Computed values

## Ca4AgSn3 (P4/mmm)
DFT-r2SCAN results
plasma energy: 4.32 eV
rms electron group velocity at EF: 7.78 ×10⁵ m/s
ρ0 × λ: 22.4 ×10⁻¹⁶ Ω m²
ωp,min: 4.31 eV
max. plasma freq.: 4.32 eV
ρλ along the most favorable axis: 22.4 ×10⁻¹⁶ Ω m²